DFT results

Ti5MoCo4 in P4/mmm (+1.5% biaxial strain in the (110) plane, other dimensions held) was studied in r2SCAN meta-GGA, where its lowest optical phonon at the zone centre (negative if imaginary) equals 59.35 cm⁻¹.
Within r²SCAN+D3(BJ), Ta2Se in P4/nmm (+2.4% uniaxial strain along [100], other dimensions held) is found to have a lowest optical phonon at the zone centre (negative if imaginary) of 42.73 cm⁻¹.